orthorhombic Br₅ClRu₂ (space group Amm2, orthorhombic) by rev-vdW-DF2 -> N(E) within ~0.4 eV of E_F 0.596 states/eV per atom